Calculations on a neutral Cu-on-Mn antisite defect (Cu_{Mn}) in CuMnSeTe [No. 8] (supercell size: 32 atoms, reference: pure elements) with r²SCAN (remark: doubtful: it includes the strain energy of another functional's geometry) yield a defect formation enthalpy ΔH_f of 1.21 eV.
Calculations on the neutral Mg vacancy (V_{Mg}) (next to 1 In, 7 Mg and 5 Zn) in Mg3ZnIn [No. 12] (supercell size: 30 atoms, reference: pure elements) with PET-MAD-S 1.6 (machine-learned potential) yield a defect formation enthalpy ΔH_f of 0.73 eV.